Computed values

DFT (r2SCAN) predicts that the C_N substitutional defect at the (11-21) twin boundary in WC-type TaN (substituting on the most compressed N site, one solute atom per 0.66 nm²) (remark: not checked against measurements) has a segregation energy from a substitutional site in bulk TaN (negative if bound) of -0.08 eV.
HSE06//r²SCAN+rVV10 predicts that Ag_1 on clean MgO(100) (remark: the same calculation in r2SCAN+rVV10 missed its lab check on barriers) has a hopping diffusion barrier in the easiest direction of 0.138 eV.